Task: estimate the r2SCAN result for Sr3WO6 (P21/c).
Answer: magnetic moment 0.0 μB per atom

Task: estimate the r2SCAN result for Ga3 In2 Na5 O10 (C2/m).
Answer: computed least direct gap 3.33 eV and computed band gap with spin-orbit coupling 3.26 eV